First-principles data

[r²SCAN] tetragonal Zr₄CdGa in I422, no. 97: energy of formation = -0.23 eV/atom
[r²SCAN] orthorhombic CSi₅ in Cmc2₁, no. 36: energy of formation = 0.29 eV/atom
[SevenNet-l3i5 (machine-learned potential)] Cd2Hg3Te5 in R3m: energy of formation = -0.29 eV/atom
[HSE] MnIr2Al3 in P4/mmm (remark: doubtful: it relaxed to a cell whose proportions differ from the given one's by over 8%): energy of formation = -0.80 eV/atom